{"formula": "gas-phase dissociation Cu(acac)2⁻ → Cu(acac) + acac⁻", "case": "acac: acetylacetonato", "xc": "ωB97M-V//ωB97X-D3(BJ)", "remark": "not checked against measurements", "energy of dissociation at 0 K [eV]": 1.59}
{"formula": "a-InGaZnO4 (low density, 4.75 g/cc)", "case": "O atom (bonded to 1 In and 2 Ga; 3.15 Å from the defect) at an O vacancy holding two H (charge +2; as one H on metal and a hydroxyl; the missing O was bonded to 1 In, 1 Ga and 1 Zn; nearest metals Ga at 1.8 Å, In at 2.1 Å, Zn at 2.6 Å, Ga at 3.1 Å and Zn at 3.8 Å)", "xc": "HSE06 on r2SCAN geometries", "remark": "such values missed their lab check; a learned potential made the glass", "¹⁷O QCC (C_Q) [MHz]": 3.83}
{"formula": "OH-terminated SiO2(101) (α-cristobalite, single silanols, 4.9 OH nm⁻²)", "case": "etch step (*O)3SiCl + H2O(g) → (*O)2SiCl(OH) + *OH (H2O breaking the Si-O back bond), 1.63 nm² cell", "xc": "HSE06-D3(BJ)//r2SCAN+rVV10 with a CCSD(T) cluster correction", "remark": "not checked against measurements", "reactant adsorption energy (negative if bound) [eV]": -0.61, "E(product) − E(separated reactants) [eV]": 0.07}
{"formula": "reaction Ru(Me-amd)2(CO)2(g) + 2 AlH3(N(CH3)3)(g) → Ru(s) + 2 AlH2(Me-amd)(g) + 2 N(CH3)3(g) + 2 CO(g) + H2(g)", "case": "Me-amd: N,N'-dimethylacetamidinate", "xc": "RPBE//rev-vdW-DF2", "remark": "this method missed its lab check, putting depositions too far uphill", "reaction energy without zero-point or thermal corrections [eV]": -0.25, "free energy of reaction, ΔG_r, at 200 °C and a partial pressure of 1 bar for each gas [eV]": -3.33, "free energy of reaction, ΔG_r, at 300 °C and a partial pressure of 1 bar for each gas [eV]": -3.90, "free energy of reaction, ΔG_r, at 400 °C and a partial pressure of 1 bar for each gas [eV]": -4.48}
{"formula": "substitutional nitrogen impurity (N_O) in amorphous In-Ga-Zn-O of composition In:Ga:Zn = 2:1:3", "case": "at an O site originally bonded to In at 2.19 Å, In at 2.22 Å, In at 2.23 Å, In at 2.25 Å, Fermi level at the conduction band minimum, against ½N2 and ½O2", "xc": "DFT-r2SCAN", "remark": "a learned potential made the glass; not checked against measurements, and a related check on crystals missed; a single hole may be bound too weakly; one site in one model; includes a lasting rearrangement of the glass", "E_form, charge state 0 [eV]": 4.71}
{"formula": "single Rh atom on unsupported 1H-phase MoTe2 monolayer with one Mo atom removed", "xc": "HSE06+rVV10 on r2SCAN+rVV10 geometries", "remark": "not checked against measurements; leaving the opening costs more", "cross-layer diffusion barrier from the global-minimum site [eV]": 4.65}
{"formula": "wurtzite AlN doped with 33.3% In on the cation sites", "case": "stress-free, one quasi-random Al32In16N48 cell", "xc": "DFT-HSE06", "remark": "this method missed its lab check", "calculated band gap E_g (counting any defect levels) [eV]": 3.26}
{"formula": "zinc-blende Si0.5Ge0.5", "case": "substitutional Mn impurity at the Si site, an ordered alloy, net spin 2 μB at charge +1 and 3 μB at charge 0", "xc": "DD-r2SCAN", "remark": "may be a broken-symmetry spin state", "(0/+) CTL above the VBM [eV]": 0.11, "(0/+) CTL below the CBM [eV]": 0.99}
{"formula": "surface reaction SiO(ads) → O(ads) + Si(ads) on W(110)", "xc": "harmonic transition-state theory on r2SCAN+rVV10//rev-vdW-DF2", "remark": "the same calculation in rev-vdW-DF2 missed its lab check on barriers", "log10 k_f(200 °C) in s⁻¹": 12.1, "log10 k_f(300 °C) in s⁻¹": 12.3, "log10 k_f(400 °C) in s⁻¹": 12.4, "base-10 logarithm of the per-site reverse rate constant in s⁻¹ at 300 °C and unit coverages": 1.5, "log10 of the reaction probability per gas-surface collision at 300 °C": 0.0}
{"formula": "4H-SiC", "sg": "P63mc", "case": "S on C's site, on the hexagonal site of C, net spin 0 μB at charge +2 and 1 μB at charge +1", "xc": "DD-r2SCAN", "(+/2+) CTL above the VBM [eV]": 2.68, "(+/2+) CTL below the CBM [eV]": 0.82}
{"formula": "CoSi2", "sg": "Fm-3m", "case": "slip by [100] on (001), between atomic planes 1.33 Å apart", "xc": "LDA on r2SCAN geometries", "remark": "not checked against measurements", "γ_us (normal relaxation only) [mJ/m²]": 2066}
{"formula": "(CH3)3CNH adsorbed on Mo(110)", "xc": "rev-vdW-DF2", "minimum bond length from adsorbed-species nitrogen to surface molybdenum [Å]": 2.18, "largest C-C bond length inside the adsorbate [Å]": 1.54, "C–N bond length in the adsorbate [Å]": 1.50}